Rh(EtCp)(cod) adsorbed on Rh(211) precovered with 7.9 NH per nm², 1.78 nm² cell, cod: 1,5-cyclooctadiene by RPBE//rev-vdW-DF2 (remark: the same calculation in rev-vdW-DF2 missed its lab check on clean surfaces; an adsorbate's ring lies on the surface, and has nearly left its metal; an adsorbed state may be short-lived; it binds differently on the clean surface) => change in adsorption energy from the clean surface (positive if weaker) 0.30 eV
atomic C coadsorbed with acetylacetonate on Mo(110) (acac preadsorbed at 2.3 per nm²), 1.75 nm² cell, acac: acetylacetonate by optB88-vdW//rev-vdW-DF2 (remark: the same calculation in rev-vdW-DF2 missed its lab check on clean surfaces; the layer has a lower arrangement that the search missed; the clean surface's cell may differ in width) => change in adsorption energy from the clean surface (positive if weaker) -0.13 eV
CH₃CHI* on Ru(0001) bearing 3.1 pre-adsorbed N,N′-dimethylacetamidinate (Me-amd) ligands per nm², 1.59 nm² cell, Me-amd: N,N'-dimethylacetamidinate by RPBE//rev-vdW-DF2 (remark: the same calculation in rev-vdW-DF2 missed its lab check on clean surfaces; the clean surface's cell may differ in width) => change in adsorption energy from the clean surface (positive if weaker) 1.75 eV
TaI5 adsorbed on Si-terminated TaSi2(10-12) precovered with 11.8 Si per nm², 1.53 nm² cell by rev-vdW-DF2 (remark: this method missed its lab check on clean surfaces; an adsorbed state may be short-lived; the clean surface was searched harder than the layer) => change in adsorption energy from the clean surface (positive if weaker) 0.69 eV
H₂O₂ on CH₂CHCH₂-precovered Ir(111) (2.9 CH₂CHCH₂/nm²), 1.03 nm² cell by optB88-vdW//rev-vdW-DF2 (remark: the same calculation in rev-vdW-DF2 missed its lab check on clean surfaces; it binds differently on the clean surface) => change in adsorption energy from the clean surface (positive if weaker) 0.04 eV